DFT results

- CaAu₂Si₂ [I4/mmm, No. 139]: PBEsol ρλ along the c-axis 12.58 10⁻¹⁶ Ω m²
- LaAu₂Zn₂B [P4/mmm, No. 123]: PBEsol (remark: doubtful) ρλ along the c-axis 34.29 10⁻¹⁶ Ω m²
- La₂LiZnSi₂ [P-6m2, No. 187], in the La₂CuZnSi₂ lattice: r²SCAN (remark: doubtful: two programs disagree under PBEsol) ρλ along the c-axis 35.93 10⁻¹⁶ Ω m²
- Hf₂In₂N [R-3m, No. 166], in the Ti₂In₂N lattice: r²SCAN ρλ along the c-axis 17.46 10⁻¹⁶ Ω m²